Q: What does HSE06 + spin-orbit coupling give for CuIn₃P₂Te₂ (No. 115)?
A: The intrinsic Seebeck coefficient at 300 K with DOS scattering is -1090 μV/K.

Task: estimate the r2SCAN result for CrNi₃Pd₄ (No. 12).
Answer: ωp 3.03 eV, RMS Fermi velocity 2.15 ×10⁵ m/s, ρλ 14.3 ×10⁻¹⁶ Ω m², ħω_p,min 2.57 eV, plasma frequency along the direction where it is highest 3.42 eV and resistivity–mean free path product along the best axis 13.0 ×10⁻¹⁶ Ω m²

Task: estimate the r2SCAN result for SrAg₃Ni₄O₁₂ (No. 204).
Answer: spin-wave stiffness coefficient 936 meV Å² and exchange stiffness 5.5 pJ/m

Task: estimate the GW (G0W0@r2SCAN) result for K4V2O7 (C2/m).
Answer: calculated lowest direct bandgap 6.16 eV

Task: estimate the r2SCAN result for Ba₂Ho(BO₃)₂Cl (No. 11).
Answer: Raman peak area percent (strongest line) 11

Q: What does r2SCAN give for Nb2AuAl (I4/mmm)?
A: The principal component of the electric field gradient at the gold site is -23.2 ×10²¹ V/m² and the Au-site field-gradient asymmetry parameter is 0.00.

Task: estimate the HSE06 + spin-orbit coupling result for BaCu2S2 (I4/mmm).
Answer: intrinsic Seebeck coefficient at 900 K with DOS scattering -810 μV/K

Q: What does r2SCAN with HSE06 band edges give for chlorine on the oxygen site (ClO) in Nb₂O₂(SO₄)₃ (No. 33) (on the 4a site, fractional coordinates 0.12, 0.65, 0.23)?
A: The (+/0) level's depth below the conduction band minimum is 1.13 eV.

Task: estimate the r2SCAN result for V₂CrFe (No. 123).
Answer: spin-wave stiffness coefficient 9120 meV Å² and exchange stiffness 42 pJ/m

Q: What does r2SCAN + spin-orbit coupling give for Fe3Co2Rh (P4/mmm)?
A: The magneto-crystalline anisotropy energy density K_MCA is 0.089 MJ/m³, the anisotropy energy E_ani is 0.0081 meV per magnetic atom, the magnetocrystalline anisotropy field μ₀H_A is 0.099 T, the magnetic hardness parameter is 0.15 and the theoretical (BH)_max is 170 kJ/m³.

Q: What does HSE06 + spin-orbit coupling give for conduction-band electrons in 21H-SiC?
A: The highest power factor normalised by the relaxation time at 300 K is 4.8 ×10¹⁰ W/(m K² s), the highest power factor normalised by the relaxation time at 600 K is 17 ×10¹⁰ W/(m K² s) and the highest power factor normalised by the relaxation time at 900 K is 33 ×10¹⁰ W/(m K² s).

Q: What does r2SCAN+U give for Ni₂InO₄ (No. 227)?
A: The 400–700 nm absorption cross section per volume of a sphere in water in the small-particle limit is 15 μm²/μm³ and the 700–1350 nm absorption cross section per volume of a sphere in water in the small-particle limit is 15 μm²/μm³.

Q: What does r2SCAN + spin-orbit coupling give for hole transport in MoNiP₂ (No. 194) (remark: The undoped crystal's own electrons and holes change the coefficient by 10 μV/K or more up to 10²¹ per cm³ at 300 K, up to 10²¹ at 600 K and up to 10²¹ at 900 K, and the second set's often at heavier doping and lower temperature too. Those values, of which some even have their sign reversed, hang on the overlap, and on giving electrons and holes the same relaxation time. r2SCAN can close a real gap. HSE06 gives these bands no gap)?
A: The S at carrier concentration 1e+18 cm⁻³ and T = 600 K is -3 μV/K, the S at carrier concentration 1e+19 cm⁻³ and T = 600 K is -3 μV/K and the S at carrier concentration 1e+20 cm⁻³ and T = 600 K is -3 μV/K.

Q: What does r2SCAN give for Zr₃C (No. 166)?
A: The ωp is 2.94 eV, the RMS Fermi velocity is 3.33 ×10⁵ m/s, the ρλ is 19.6 ×10⁻¹⁶ Ω m², the ħω_p,min is 2.70 eV, the plasma frequency along the direction where it is highest is 3.05 eV and the resistivity–mean free path product along the best axis is 18.4 ×10⁻¹⁶ Ω m².

Task: estimate the r2SCAN + spin-orbit coupling result for Rb₂EuCl₄ (No. 139).
Answer: magneto-crystalline anisotropy energy density K_MCA 0.24 MJ/m³ and anisotropy energy E_ani 0.38 meV per magnetic atom

Task: estimate the r2SCAN+rVV10 result for RbTlHg2Se4 (I222).
Answer: principal component of the electric field gradient at the mercury site -63.4 ×10²¹ V/m², Hg-site field-gradient asymmetry parameter 0.08, magnitude of the Hg quadrupole coupling constant 593 MHz and highest-frequency Hg NQR line 297 MHz

Q: What does r2SCAN+rVV10 with dielectric-dependent hybrid r2SCAN band edges give for the cubic GaN(111)A/SiC(111)B [F4̄3m] interface, coincidence cell 3 (remark: not checked against measurements)?
A: The valence band lineup (GaN measured from SiC) is -0.36 eV and the conduction band lineup (GaN measured from SiC) is 0.54 eV.
Experiment gives the interface of GaN with SiC a valence band offset of 0.48 eV (in size, (0001) face, type II, capacitance-voltage). Experiment gives the interface of SiC with GaN a conduction band offset of 0.62 eV (in size, on 6H-SiC, type-II).

Task: estimate the G0W0 and the Wannier-Mott model, for the lowest exciton, which may be dark or indirect result for BiCuOSe (No. 129) (geometry optimized with r2SCAN) (remark: estimated for the indirect exciton, with the direct one at 1.12 eV, and with the binding by the Wannier–Mott model).
Answer: calculated Eg^opt 1.05 eV
Experiment gives it a band gap of 0.8 eV (ZrSiCuAs type, indirect).

Task: estimate the r2SCAN result for Ca₂Pt₃Au₄ (No. 69).
Answer: magnitude of the Au quadrupole coupling constant 258 MHz and highest-frequency Au NQR line 136 MHz

Q: What does r2SCAN+rVV10 with HSE06 band edges give for niobium on the hafnium site (NbHf) in alpha-HfMo₂O₈ (4f site at (1/3, 2/3, 0.03), at the chemical potential limit minimizing the defect formation energy)?
A: The formation energy with the Fermi level at midgap is -0.37 eV.

Q: What does r2SCAN + spin-orbit coupling give for Ti2Co (Cmcm)?
A: The magneto-crystalline anisotropy energy density K_MCA is 0.084 MJ/m³ and the anisotropy energy E_ani is 0.023 meV per magnetic atom.

Q: What does r2SCAN+rVV10 give for Ba6RhN (C2/m)?
A: The ρλ product along the least favorable axis is 128 ×10⁻¹⁶ Ω m².

Q: What does r2SCAN with HSE06 band edges give for manganese on the zinc site (MnZn) in stannite CuZn₂InS₄ (No. 121) (under the most favorable growth conditions for the defect)?
A: The formation energy with the Fermi level at midgap is 0.06 eV.

Q: What does r2SCAN+rVV10 give for the TaSe₃(001)/SiO₂(100) [I4̄2d] interface?
A: The shortest nearest-neighbor distance across the interface is 3.31 angstrom and the interface dipole potential step ΔV is 0.10 eV.

Q: What does r2SCAN give for Zr₄AuC₂P (No. 187)?
A: The shear modulus G is 72.6 GPa and the Ranganathan–Ostoja-Starzewski anisotropy index is 0.17.

Task: estimate the r2SCAN+rVV10 with HSE06 band edges result for R-3 Y6WO12(11-20) on Pbca PdSe2(001) (remark: this method missed its lab check).
Answer: conduction band lineup (Y₆WO₁₂ measured from PdSe₂) 3.28 eV

Q: What does HSE06 + spin-orbit coupling give for conduction-band electrons in K₂U₂O₇ (No. 14)?
A: The S at carrier concentration 1e+21 cm⁻³ and T = 300 K is -73 μV/K.

Task: estimate the r2SCAN+rVV10 result for CaIrBi₂ (No. 129).
Answer: principal component of the electric field gradient at the iridium site -6.34 ×10²¹ V/m² and Ir-site field-gradient asymmetry parameter 0.00

Q: What does HSE06 + spin-orbit coupling give for hole transport in PbO₂ (No. 12)?
A: The S at carrier concentration 1e+18 cm⁻³ and T = 900 K is -337 μV/K, the S at carrier concentration 1e+19 cm⁻³ and T = 900 K is 310 μV/K, the S at carrier concentration 1e+20 cm⁻³ and T = 900 K is 453 μV/K and the S at carrier concentration 1e+21 cm⁻³ and T = 900 K is 262 μV/K.

Task: estimate the r2SCAN result for the 197Au Mössbauer spectrum of Pd3Au2In2 (R-3m).
Answer: gold quadrupole splitting Δ -1.11 mm/s, principal component of the electric field gradient at the gold site -10.5 ×10²¹ V/m² and Au-site field-gradient asymmetry parameter 0.00

Q: What does r2SCAN + spin-orbit coupling give for Ti₄TaFe (No. 12)?
A: The orbital moment μL of Ta for b-axis magnetisation is 0.002 μB, the orbital moment μL of Fe for b-axis magnetisation is 0.019 μB, the orbital magnetic moment of tantalum with spins along [1 0 0.35] is 0.002 μB and the orbital magnetic moment of iron with spins along [1 0 0.35] is 0.022 μB.

Q: What does r2SCAN give for Ti2PtSi2 (C2/m)?
A: The principal component of the electric field gradient at the platinum site is -14.4 ×10²¹ V/m² and the Pt-site field-gradient asymmetry parameter is 0.65.